DFT results

Formula & Space group & Functional & Magnetic moment [Bohr magnetons per atom] \\
\hline
MgZn$_4$S$_5$ & P3m1, no. 156 & r²SCAN+rVV10 & 0.00 \\
Lu$_7$Nb$_8$CrC$_{16}$ & P$\bar{1}$, no. 2 & DFT-PBEsol & 0.00 \\